Simulation summary

hybrid DFT (HSE06) predicts that Ba$_{4}$Ge$_{4}$MgSr$_{3}$ (Pm) ((001) biaxial strain, ε = +1.5%) has a calculated VBM–CBM gap of 0.5 eV. DFT (PBEsol) gives Ca$_{3}$O$_{3}$Se$_{4}$Ta$_{2}$ (P6$_{3}$) a formation enthalpy of -2.0 eV atom⁻¹. PET-OMat-S (machine-learned potential) predicts that Mn$_{3}$Nb$_{2}$Ti (P4/mmm) has a lowest Γ-point phonon frequency excluding acoustic modes (imaginary reported as negative) of 95.37 1/cm. HSE06+D3 predicts that C$_{6}$I$_{6}$ (hexaiodobenzene) (P2$_{1}$/c) has an electron effective mass of 0.63 m_0. HSE12 predicts that Pt$_{5}$SSe$_{4}$Te$_{5}$ (P3m1) has a near-Fermi-level density of states (DOS, window half-width ≈ 0.4 eV) of 0.278 states/eV per atom. DFT (r2SCAN) predicts that AuInNi (Imma) (+0.8% uniaxial deformation along [010]) has a longest Au–neighbour distance in the first coordination sphere of 3.349 Å and a mean lateral strain ε$_{lat}$ of -0.274 %. revTPSS gives NbMo7 (P4/mmm) (at 20 GPa) a volume per atom of 15 Å³/atom. rev-vdW-DF2 gives SbSe$_{2}$ (C2) a volume per atom of 27 Å³/atom. PET-MAD-S 1.6+D3(BJ) (machine-learned potential) predicts that stannite copper cadmium germanium selenide (I-42m) has a formation enthalpy of -0.4 eV atom⁻¹. DSH predicts that LaSeTeTl (R3m) has a calculated smallest direct gap of 2.738 eV. DFT (LDA) predicts that BGaN$_{2}$ (Aem2) (remark: doubtful) has a directional harmonic mean hole mass ⟨1/m$_{h}$*⟩⁻¹ of 1.195 m_0. hybrid DFT (HSE06) predicts that Mg$_{2}$SnTe$_{3}$ (P-3m1) has a lowest Γ-point phonon frequency excluding acoustic modes (imaginary reported as negative) of 52.77 1/cm. DFT (PBEsol) predicts that SmB5C (P4mm) has a formation enthalpy of -0.3 eV atom⁻¹. B1WC predicts that C$_{6}$H$_{16}$O$_{4}$P$_{2}$ (P-1) (under an applied pressure of 8 GPa) has a calculated smallest direct gap of 5.548 eV. DFT (PBEsol) predicts that ScLaSe3 (P21/m) has an average distance from the La site to its 6 nearest neighbors of 3.042 Å. DFT (r2SCAN) predicts that CoMn (Pm-3m) (+4.5% uniaxial deformation along [001]) has a volume per atom of 12 Å³/atom.